r2SCAN+D3(BJ) gives a P atom occupying a N lattice site in tetragonal AgH₄WNS₄ (I4̄) (on 1 of 4 sublattice sites) a substitution energy of 2.03 eV. HSE06 gives Pt substituting for Au (site 4 of 4) in CaAu4Al8Si (P4mm) (1 in 8) a substitution energy of -1.35 eV. r2SCAN+SOC gives a Zr atom occupying a Ti lattice site in rhombohedral TiNiAl₅ (R3m) (on 1 of 4 sublattice sites) a substitution energy of 0.35 eV. r2SCAN+rVV10 predicts that an Al atom occupying a Hg lattice site in tetragonal AgHg₂TlS₄ (I4̄2m) (on 1 of 8 sublattice sites) has a substitution energy of -2.14 eV. mBEEF predicts that a Ca atom occupying a Pt lattice site in tetragonal diplatinum silicide (on 1 of 16 sublattice sites) has a substitution energy of 2.89 eV. LDA gives a Zn atom occupying a Cu lattice site in monoclinic CuHgF₅ (C2/m) (on 1 of 4 sublattice sites) (remark: doubtful: it includes the strain energy of another functional's geometry) a substitution energy of -1.90 eV. r²SCAN gives La substituting for Ba in BaAg2Sn2 (I4/mmm) (1 in 5) a substitution energy of -0.07 eV. rMS-RPBEl predicts that Cu substituting for Mg in MgY2Te4 (I41/amd) (1 in 4) (remark: doubtful: it includes the strain energy of another functional's geometry) has a substitution energy of 2.52 eV.